Simulation summary

| crystal | symmetry | system | functional | remark | result |
|---|---|---|---|---|---|
| Zr₂FeAl₃ | R-3m, No. 166 | Sc-on-Zr substitution (Sc_Zr), substituted fraction x = 1/8 | BEEF-vdW | doubtful: it includes the strain energy of another functional's geometry | substitution energy 0.1 eV |
| copper molybdate-III | P-1, No. 2 | Hf-on-Cu substitution (Hf_Cu), substituted fraction x = 1/4 | DFT-HSE06 | not the ground state; doubtful | calculated widest gap near the Fermi level 0.534 eV |
| GeSiC3 | Cm | neutral C vacancy (site 3 of 6), 30-atom cell | LAK | - | density of states within about 0.4 eV of the Fermi level 0.121 states/eV per atom |
| SrRh2Sn2 | I4/mmm | (100) surface, 8.8 Å film | DFT-PBEsol | - | density of states within about 0.2 eV of the Fermi level 0.503 states/eV per atom |
| Sc₂CoSi₂ | C2/m, No. 12 | Bi-on-Si substitution (Bi_Si) (next to 1 Co, 7 Sc and 1 Si), 8.33% Bi substitution | DFT-r2SCAN | - | density of states within about 0.4 eV of the Fermi level 0.628 states/eV per atom |
| V₃Co | Pm-3n, No. 223 | Rh-on-Co substitution (Rh_Co), substituted fraction x = 1/8 | DFT-r2SCAN | - | lattice constant a 4.633 Å; mean distance from the doped site to its 12 nearest neighbours 2.627 Å; change in volume per atom 1.149 % |
| Hf2WIrO8 | Cmmm | neutral Hf vacancy, 24-atom cell | BLYP | - | net spin moment of the cell 1.996 μB; largest spin moment on one atom 0.903 μB |
| FePtNi₂ | I4/mmm, No. 139 | neutral missing Fe atom (v_Fe), periodic cell with 32 atoms | DFT-r2SCAN | - | mean outward shift of the defect site's first shell of neighbours -0.014 Å; largest shift of a host atom 0.051 Å |
| RuPdAs | F-43m, No. 216 | - | PET-MAD-S 1.6 (machine-learned potential) | without LO-TO splitting | highest zone-center phonon frequency 246 cm⁻¹ |
| SrMnBi2 | C2 | - | DFT-PBEsol | - | lattice constant a 6.390 Å; lattice constant b 6.390 Å; lattice constant c 11.57 Å |
| Zr3GeO8 | P-43m | - | DFT-PBEsol | - | bulk modulus 233 GPa |
| VTa₂NbC₄ | R3m, No. 160 | neutral missing Nb atom (Va_Nb), periodic cell with 32 atoms | r2SCAN+SOC | - | density of states within about 0.4 eV of the Fermi level 0.335 states/eV per atom |